First-principles data

Task: estimate the r2SCAN+D3(BJ) result for the (100) facet of SnCd3Se4 [I-42m] (9.4 Å thick).
Answer: ionisation energy 5.39 eV

Task: estimate the HSE06 result for the (10-11) facet of Co6TaSi6 [P6/mmm] (3.6 Å thick).
Answer: WF 4.89 eV

Q: What does r²SCAN give for AgTiHfMg [Cmm2]?
A: The computed band gap is 0.00 eV.

Task: estimate the r²SCAN result for the (100) facet of SnPbO3 [C2/m] (6.3 Å thick).
Answer: spectral absorptance of the suspended film at a wavelength of 589 nm 0.000 % and spectral absorptance of the suspended film at a wavelength of 193 nm 9.830 %